compound	space group	functional	result
Cs$_2$CuBr$_7$	I4/mmm, No. 139	r²SCAN+rVV10 shifted to the HSE06 gap	n$_o$(589 nm) 0.96; refractive index at 589 nm for light polarized along c 2.98
RbNpWO6	Imma	r²SCAN shifted to the HSE06 gap	index of refraction for a-polarized light (589 nm) 2.34; n (E ∥ b, λ = 589 nm) 2.29; refractive index at 589 nm for light polarized along c 2.43
CeGd2TaO7	Cmcm	r²SCAN+U shifted to the HSE06 gap	index of refraction for a-polarized light (589 nm) 2.08; n (E ∥ b, λ = 589 nm) 2.06; refractive index at 589 nm for light polarized along c 2.03
GaAlSeS	P3m1, No. 156	r²SCAN+rVV10 shifted to the HSE06 gap	n$_o$(589 nm) 2.68; refractive index at 589 nm for light polarized along c 2.59
Cs$_3$CeSc$_2$S$_6$	C2/m, No. 12	r²SCAN+rVV10 shifted to the HSE06 gap	refractive index n for 589 nm light polarised normal to (001) 2.10; index of refraction for a-polarized light (589 nm) 2.18; n (E ∥ b, λ = 589 nm) 2.19
GdYZn$_2$As$_2$O$_2$	P4mm, No. 99	r²SCAN shifted to the HSE06 gap	n$_o$(589 nm) 3.52; refractive index at 589 nm for light polarized along c 3.18
BaSO3	Pm	r²SCAN shifted to the HSE06 gap	refractive index approximately perpendicular to (001) at a wavelength of 589 nm 1.73; 589 nm refractive index along an indicatrix axis inclined at 4° to a 1.76; n (E ∥ b, λ = 589 nm) 1.78
sodium iron trifluoride	Pnma, No. 62	r²SCAN+U shifted to the HSE06 gap	index of refraction for a-polarized light (589 nm) 1.49; n (E ∥ b, λ = 589 nm) 1.48; refractive index at 589 nm for light polarized along c 1.48
BaHgPdF$_6$	C2, No. 5	r²SCAN shifted to the HSE06 gap	index of refraction for a-polarized light (589 nm) 1.70; refractive index n for 589 nm light polarised normal to (001) 1.78; n (E ∥ b, λ = 589 nm) 1.83
Cs$_2$KNpCl$_6$	R-3m, No. 166	r²SCAN+rVV10 shifted to the HSE06 gap	n$_o$(589 nm) 1.61; refractive index at 589 nm for light polarized along c 1.64
Sr$_2$TeF$_2$	I4/mmm, No. 139	r²SCAN shifted to the HSE06 gap	n$_o$(589 nm) 2.22; refractive index at 589 nm for light polarized along c 2.04
ZnPtF$_6$	R-3, No. 148	r²SCAN shifted to the HSE06 gap	n$_o$(589 nm) 1.75; refractive index at 589 nm for light polarized along c 1.77
Rb$_2$AcNpTe$_4$	P2/m, No. 10	r²SCAN+rVV10 shifted to the HSE06 gap	refractive index approximately perpendicular to (001) at a wavelength of 589 nm 2.43; n (E ∥ b, λ = 589 nm) 2.68; 589 nm refractive index along an indicatrix axis inclined at 3° to a 2.78
GaCr$_3$Se$_5$	C2/m, No. 12	r²SCAN shifted to the HSE06 gap	589 nm refractive index along an indicatrix axis inclined at 14° to a 3.40; n (E ∥ b, λ = 589 nm) 3.85; principal index of refraction at λ = 589 nm with vibration direction 18° from c 3.75
C$_{10}$H$_{13}$NO$_5$Rh	P-1, No. 2	r²SCAN+rVV10 shifted to the HSE06 gap	refractive index n at 50° from [010] (λ = 589 nm) 1.64; 589 nm refractive index along an indicatrix axis inclined at 39° to a 1.79; principal index of refraction at λ = 589 nm with vibration direction 44° from c 2.04
Rb$_2$Ni$_2$PtS$_4$	Fmmm, No. 69	r²SCAN shifted to the HSE06 gap	index of refraction for a-polarized light (589 nm) 2.71; n (E ∥ b, λ = 589 nm) 2.75; refractive index at 589 nm for light polarized along c 2.71